First-principles data

HfNbNiSi₂ (space group C2/m), (010) surface, 5.7 Å film by HSE06 hybrid DFT → density of states within about 0.2 eV of the Fermi level 0.603 states/eV per atom
ordered Cd₀.₈Hg₀.₂O (space group C2/m), (100) surface, 19.3 Å film by DFT-LDA → density of states within about 0.2 eV of the Fermi level 0.109 states/eV per atom